* Sc2SnSe4, 2D form: HSE theoretical lowest direct band-gap energy E_dir 1.306 eV
* berlinite AlPO4 (P3121): mBJ theoretical lowest direct band-gap energy E_dir 8.583 eV
* YScIn2N4 (R-3m), -4.5% uniaxial strain along [11-20]: PBEsol0 theoretical lowest direct band-gap energy E_dir 3.504 eV
* SiC (P3m1): GGA-PBE theoretical lowest direct band-gap energy E_dir 2.855 eV; vs lab value: SiC (cubic, F-43m): smallest direct gap 6.0 eV (300 K)